DFT results

Formula; Space group; System; Theory; Remark; Result
clean Mo(110); -; "C atom (in C8H10O2Ru; bonded to 3 H and C; one of 2 alike) of reacted tricarbonyl(2,3-dimethylbutadiene)ruthenium (split into C8H10O2Ru (on Mo) and CO (on Mo)), adsorbed at an areal density of 0.89/nm²"; r2SCAN on r2SCAN+rVV10 geometries; "other products may be lower; the hole is probably overscreened in this small cell; a charge-transfer final state, so the main line may lie higher"; "Bader charge on core-ionised C, counting the hole's positive charge -1.11 e; adsorbate Bader electron gain in the core-hole state (overstates charge transfer) 0.76"
gas-phase dissociative ionization e⁻ + TeMeBr → TeMe + Br⁺ + 2 e⁻; -; -; B2GP-PLYP-D3(BJ)//ωB97X-D3(BJ); not checked against measurements; thermochemical threshold at 0 K 13.79 eV
wurtzite-structure AlN containing 16.7 at.% magnesium and 8.33 at.% tantalum relative to total cations; -; (0001) film, in-plane biaxial strain -2%, a single quasi-random Al36Mg8Ta4N48 configuration; LDA; not checked against measurements; longitudinal sound velocity v_33^D 9.17 km s⁻¹
alpha-Al2O3; R-3c; Ag_i migration, path: the lowest for long-range travel within one plane, charge +1; r2SCAN; "a rival form or path lies close; not checked against measurements"; "migration energy E_m at ΔV/V_0 = -1.5% (hydrostatic) 1.493 eV; migration energy E_m at ΔV/V_0 = +1.5% (hydrostatic) 1.499 eV; migration energy at -2% biaxial strain in the (001) plane 1.517 eV; migration energy at +2% biaxial strain in the (001) plane 1.371 eV; diffusion barrier for the most favourable orientation under uniaxial [100] loading, strain -1% 1.434 eV; diffusion barrier for the most favourable orientation under uniaxial [100] loading, strain +1% 1.413 eV"
hydroxylated m-HfO2(-111) with 2.3 terminal and 2.3 bridging OH groups per nm²; -; reaction Mo(CO)6 → Mo(CO)5* + CO (neutral ligand's displacement), 1.31 nm² surface cell; r2SCAN+rVV10; -; "transition-state interatomic distance of the Mo–O bond made in the reaction 2.85 Å; transition-state interatomic distance of the Mo–C bond broken in the reaction 2.57 Å; minimum possible magnitude of the imaginary frequency at the saddle point 147 cm-1"
amorphous indium-gallium oxide (1:1 In:Ga); -; "O atom (bonded to 1 In and 3 Ga; 3.75 Å from the defect) at interstitial H (charge +1; as a hydroxyl; nearest metals In at 2.7 Å, In at 2.7 Å, In at 2.7 Å, Ga at 3.0 Å and In at 3.3 Å)"; LAK on r2SCAN geometries; "such values missed their lab check; a learned potential made the glass"; ¹⁷O quadrupolar coupling constant C_Q -3.25 MHz
Al(N(CH3)2)2I* → Al(N(CH3)2)I* + N(CH3)2* on the Al-terminated γ-TiAl(110) surface; -; -; harmonic transition-state theory on RPBE//rev-vdW-DF2; -; "200 °C forward rate constant, log10(k/s⁻¹) 5.7; 300 °C forward rate constant, log10(k/s⁻¹) 7.0; 400 °C forward rate constant, log10(k/s⁻¹) 7.9; log₁₀(k_−1/s⁻¹), reverse step, per site with θ = 1 for each reacting adsorbate, T = 300 °C 5.3; log10 of the reactive sticking coefficient at 300 °C -1.6"
the reaction CH3NCH* → CH3NC* + H* on Al/Ir-terminated IrAl(110); -; -; RPBE//rev-vdW-DF2; not checked against measurements; surface reaction energy ΔE, each adsorbate in its own cell -0.48 eV
gas-phase reaction Pd(PMe3)3 → Pd(PMe3)2 + PMe3; -; -; a collision-limit estimate on r2SCAN-D4//PBE0-D3(BJ); not checked against measurements; "upper-bound log10 k(p→∞) at 200 °C, with k in s⁻¹ 7.8; upper-bound log10 k(p→∞) at 300 °C, with k in s⁻¹ 9.6; upper-bound log10 k(p→∞) at 400 °C, with k in s⁻¹ 10.8"
NiAl; Pm-3m; free-standing 1.46 nm diameter [110] nanowire, 58 atoms per repeat, as Al29Ni29; r2SCAN; a slightly lower magnetic state may exist; g(E_F), electronic density of states per atom at the Fermi level 0.505 states/(eV atom)
amorphous InGaZnO_x (In/Ga/Zn molar ratio 2/1/1); -; "In atom (bonded to 5 O; 3.18 Å from the defect) at an O vacancy (charge +2; the missing O was bonded to 2 In and 2 Zn; nearest metals Zn at 2.2 Å, Zn at 2.4 Å, In at 2.5 Å, In at 2.7 Å and Ga at 2.9 Å)"; LAK on r2SCAN geometries; "such values missed their lab check, which had only other elements; a learned potential made the glass; includes a lasting rearrangement of the glass; the sign means little, as η is near 1"; nuclear quadrupole interaction constant C_Q(¹¹⁵In) 262 MHz
gas-phase dissociation Hdmpd → dmpd + H; -; parent molecule: 2,4-dimethyl-1,3-pentadiene, dmpd: 2,4-dimethylpentadienyl radical; CCSD(T)//ωB97X-D3(BJ); not checked against measurements; bond dissociation energy (BDE) at 0 K 3.59 eV
amorphous SiO2 of low density; -; one NH3 molecule, at one cell's lowest site, centred 2.45 Å from the nearest atom of the undisturbed glass, closest contact N to Si 2.00 Å, at rest; r2SCAN+rVV10; the glass is a bond-switching model; "harmonic vibrational frequency of the guest's highest mode with the glass atoms frozen 3530 cm-1; 2nd highest harmonic frequency of the guest (host atoms fixed) 3520 cm-1; 3rd highest harmonic normal-mode frequency of the gas species with the glass network fixed 3420 cm-1; harmonic wavenumber ν̃ of the 4th highest guest mode in a rigid glass matrix 1630 cm-1; harmonic wavenumber ν̃ of the 5th highest guest mode in a rigid glass matrix 1630 cm-1; harmonic wavenumber ν̃ of the 6th highest guest mode in a rigid glass matrix 1310 cm-1"
O vacancy near the amorphous Al2O3/amorphous InGa3Zn2O8 interface; -; 6.7 Å into the amorphous InGa3Zn2O8 from interface 2, total charge +1, reaction: H in the O vacancy → the vacancy + H on a nearby anion; HSE06; "one path at one site in one model; the products have a lower arrangement; not checked against measurements"; energy of the final state relative to the initial state -0.34 eV
bixbyite-structure In2O3(111) fluorinated to 3.4 F per nm²; -; ligand transfer F* + BCl3 → Cl* + BFCl2, which hands Cl to a top In atom (originally bonded to 3 O and 3 F), 1.78 nm² surface cell; r2SCAN+rVV10; not checked against measurements; "pre-reaction adsorption energy, negative for a bound state -1.83 eV; energy change of reaction, separated reactants to products after desorption -0.99 eV; energy of the adsorbed product state with respect to the separated reactants -1.21 eV; product desorption energy 0.22 eV"
gaseous SiHFBr2; -; name: dibromofluorosilane; ωB97M-V//ωB97X-D3(BJ); not checked against measurements; "adiabatic electron affinity 0.66 eV; vertical detachment energy of the anion 2.66 eV"
amorphous SiO2 with one OH group to six Si (modelled as Si36O75H6); -; one CO2 molecule; transition-state theory on r2SCAN on r2SCAN+rVV10 geometries; "not checked against measurements; the glass is a bond-switching model; uncertain by an order of magnitude or more; a real film may be far more permeable; in some cells a lower path may be missing"; "median log10 gas permeability over 5 cells (mol·m⁻¹·s⁻¹·Pa⁻¹, dilute limit, 200 °C) -24.6; median log10 gas permeability over 5 cells (mol·m⁻¹·s⁻¹·Pa⁻¹, dilute limit, 400 °C) -21.8"
conversion of CH3C(O)OOH and Si(OH)(AsH2)(SiH3)2 to CH3COOH and Si(OH)(AsH2)(SiH3)(OSiH3) in an aqueous medium; -; 1 M undissociated species in pure water, implicit solvent only; ωB97M-V/C-PCM//B3LYP-D4; checked against only a few measurements; free energy of reaction ΔG_r (T = 25 °C) -526.5 kJ/mol
amorphous InGaZnO_x (In/Ga/Zn molar ratio 2/1/3); -; 90 O atoms, pristine structure from quench run 1; r2SCAN; "not checked against measurements; a learned potential made the glass"; "site-averaged initial-state O 1s core-electron binding energy (CEBE) shift in the 1 In + 2 Ga + 1 Zn coordination environment (3 sites, zero at the mean of all O) 0.40 eV; site-averaged initial-state O 1s core-electron binding energy (CEBE) shift in the 1 In + 1 Ga + 1 Zn coordination environment (7 sites, zero at the mean of all O) -0.11 eV; site-averaged initial-state O 1s core-electron binding energy (CEBE) shift in the 1 In + 1 Ga + 2 Zn coordination environment (9 sites, zero at the mean of all O) 0.09 eV; site-averaged O 1s binding energy shift ΔE_B without final-state effects for the 14 atoms with a first coordination shell of 1 In and 3 Zn, relative to the overall O average -0.12 eV"
Cu; Fm-3m; pair of substitutional molybdenum (replacing copper) and interstitial carbon atoms, 108-site cell, d_pair = 1.88 Å, 4 host neighbors in common, CN(C–Cu) = 5; RPBE on rescaled r2SCAN geometries; not checked against measurements; binding energy of the complex (positive if association is favoured) 1.344 eV
bare Co(0001); -; O atom (bonded to 3 Co of the surface) of the adsorbed product of the step MoO2Cl2 → MoOCl2* + O*, coverage 1.19 per nm²; PBEsol ΔSCF on r2SCAN+rVV10 geometries; "not checked against measurements; the product may have lower forms"; O 1s BE shift (after adding the work function of the surface without adsorbates, reference: O attached to Mo in MoO2Cl2 vapor) -3.64 eV
amorphous Ga2O3; -; "O atom (neighbours Ga at 1.81 Å (which has 4 O), Ga at 1.81 Å (4 O); 2.89 Å from the defect) at an O vacancy (charge 0; the missing O was bonded to 3 Ga; nearest metals Ga at 1.4 Å, Ga at 1.5 Å, Ga at 2.3 Å, Ga at 3.2 Å and Ga at 3.6 Å)"; LAK with a full core hole on r2SCAN geometries; "such values missed their lab check; a learned potential made the glass"; "O K-edge onset energy relative to that of the same atom in the defect-free cell -0.99 eV; O K-edge absorption centroid shift relative to the same atom without the defect -0.48 eV"
hydroxylated wurtzite ZnO(0001), with 5.6 bridging OH per nm², after replacing 5.5 OH per nm² by Cl; -; reaction OH(surface) + HCl(g) → Cl(surface) + H2O(g), 1.08 nm² cell; r2SCAN+rVV10; "not checked against measurements; the polar slab has an unscreened field"; "mean ΔE_rxn from zero up to this coverage -0.93 eV; interval-averaged reaction energy (coverage from 3.7/nm² to the current coverage) -0.68 eV"
ferroelectric o-phase (Pca21) Hf0.5Zr0.5O2 (001) layer between two grounded W (110) contacts; -; 8 cation planes thick, ordered alloy, bcc W strained to fit the film, abrupt single-domain model, polarization counted from cubic fluorite, with 1/6 O added for each outermost cation at its top interface, polarized away from the top interface, at the interface that the polarization points toward; r2SCAN+rVV10; not checked against measurements; "number of contacts per unit area between film O and electrode W atoms 8.8 per nm²; length of the shortest contact between oxygen in the film and tungsten in the electrode 2.02 Å; average O(film)–W(electrode) contact distance 2.09 Å; number of contacts per unit area between film Zr and electrode W atoms 15.1 per nm²; length of the shortest contact between zirconium in the film and tungsten in the electrode 2.81 Å; average Zr(film)–W(electrode) contact distance 3.25 Å"
clean NiSi(010) with adsorbed NO, face indexed in Pnma with b the shortest axis; -; coverage 0.89 per nm², reacted: split into N (on Ni and Si) and O (on Si), 1 N-O bond opened; rev-vdW-DF2; "not checked against measurements; the thin slab distorts; the surface is metastable, as it has a lower form; other products may be lower"; reaction energy for chemisorption from the gas, with reaction at the surface (negative = exothermic) -5.74 eV
Si–O bond cleavage in SiF3-OSi(OH)3 (SiO2 cluster model) by HF with H3PO4 in aqueous solution; -; 1 M pre-complexed etchant, +3 explicit H2O, associative route; ωB97M-V/SMD//B3LYP-D4; this method missed its lab check; "electronic energy of the pre-reaction complex with respect to the separated reactants -41.0 kJ/mol; electronic energy of TS1 (Si–F bond formation and H transfer) relative to the separated reactants -40.0 kJ/mol; electronic energy of INT1 (adduct) relative to the isolated reactants -80.2 kJ/mol; second-transition-state electronic energy ΔE measured from the isolated reactants (Si–O bond making) -55.4 kJ/mol; electronic energy ΔE of intermediate 2 (adduct) referenced to the free reactants -77.5 kJ/mol; electronic energy ΔE of the third TS (transfer of H) measured from the isolated reactants -73.6 kJ/mol"
breakdown of CH2C(C)CCHCHC(C)CCHO already adsorbed on ruthenium (0001) into CCHCHC(C)CCHO* and CH2CC*; -; -; harmonic transition-state theory on RPBE//rev-vdW-DF2; -; "200 °C forward rate constant, log10(k/s⁻¹) 7.9; 300 °C forward rate constant, log10(k/s⁻¹) 8.9; 400 °C forward rate constant, log10(k/s⁻¹) 9.7; log₁₀(k_−1/s⁻¹), reverse step, per site with θ = 1 for each reacting adsorbate, T = 300 °C 4.2"
third transition state in the aqueous cleavage of the Sn-O bond of Sn(OH)3-OGa(OH)2(H2O) (a cluster model of an oxide of In, Ga, Zn or Sn, such as IGZO or ITO) by H2O2 (keeping its O-O bond); -; "3 further explicit waters, etchant at 1 mol/L, a path on which the metal first binds the new group; at this point: 2 H transfers"; ωB97M-V/SMD//B3LYP-D4; -; "Wiberg bond index (WBI) for the Sn-O bond to the departing group 0.22; intrinsic atomic orbital partial charge on the central tin atom 1.94 e; net atomic charge of the leaving O from IAO population analysis -0.75 e"
substrate-free Hf0.5Zr0.5O2 film 5 cation layers thick, cut parallel to the (111) plane of the monoclinic P21/c crystal; -; alternating Hf and Zr planes, 2 H2O adsorbed per 49 Å² cell on each surface; r2SCAN+rVV10; "not checked against measurements; sensitive to the arrangement of H"; "eff. coordination no., cation layer 1 from the higher-vacuum-level side 6.3; eff. coordination no., cation layer 2 from the higher-vacuum-level side 6.6; eff. coordination no., cation layer 3 from the higher-vacuum-level side 6.7; eff. coordination no., cation layer 4 from the higher-vacuum-level side 6.6; eff. coordination no., cation layer 5 from the higher-vacuum-level side 6.3"
Si0.5Ge0.5(100)-(2×1), with one F on each dimer atom; -; "etch step F2(g) → F (on a further Si) + F (on its neighbour Ge and a further Si), with the surface's Ge-Si parted (the first reaction of F2 near the Ge-Ge back bond of (*Ge)GeF3; once the site has reacted with 2 F2), 1.22 nm² cell"; rev-vdW-DF2//r2SCAN+rVV10; "not checked against measurements; one random arrangement of the alloy"; "pre-reaction adsorption energy, negative for a bound state -0.09 eV; energy of the product relative to the separated reactants -5.65 eV"
Gd_Hf at the 180° domain wall on (100) in polar orthorhombic HfO2 (space group Pca2_1); -; tetragonal mode in phase across the wall, in-register polar layers, -1 charge state, defect position (0, 0, 0) in nonpolar parent cell units, one defect every 51 Å² of wall, non-crossing wall motion (O within its cation tetrahedron); r2SCAN+rVV10; "not checked against measurements; depends on the cell's width"; ΔE‡ for motion of the undefected domain wall, same area of wall 0.308 eV
gaseous cyclo[CH2CH2CH2CH2CH2]; -; 10 Pa in 100 Pa N2; unimolecular rate theory on r2SCAN-D4//PBE0-D3(BJ); "the same calculation in ωB97M-V missed its lab check on main-group rates; faster routes may be missing"; "log10 of an upper bound on the total one-step unimolecular decomposition rate in s⁻¹ at 100 °C -34.8; log10 of an upper bound on the total one-step unimolecular decomposition rate in s⁻¹ at 200 °C -23.6; log10 of an upper bound on the total one-step unimolecular decomposition rate in s⁻¹ at 300 °C -16.3; log10 of an upper bound on the total one-step unimolecular decomposition rate in s⁻¹ at 400 °C -11.1; temperature giving an upper bound of 0.01 s⁻¹ on the total first-order rate constant for one-step unimolecular decomposition 700 °C"